Crystal, Symmetry, Case, Method, Result
NiSeO4, "Cmcm, orthorhombic", calculated at 600 K, r2SCAN+U, median free path (heat carriers) 17 nm; median speed (heat carriers) 3.0 km/s; median lifetime (heat carriers) 4.9 ps
YMgZn, P-62m, -, r²SCAN, plasma energy (a) 2.6 eV; plasma energy (c) 4.8 eV
olivine Mg2GeO4, -, calculated at 600 K, r²SCAN, cubic forces at classical thermal displacements percent of harmonic 21; four phonon percent of heat carrying phonons scattering 11; tunnelling percent of conductivity 17
NiGe(BO3)2, "R-3, rhombohedral", calculated at 600 K, r2SCAN+U, lattice thermal conductivity 10 W/(m K); isotopically pure lattice thermal conductivity 10 W/(m K); lattice thermal conductivity in 100 nm grains 7.5 W/(m K); lattice thermal diffusivity 2.5 mm²/s; isochoric heat capacity 4.03 MJ/(m³ K); heat capacity weighted anharmonic linewidth percent of frequency 1.9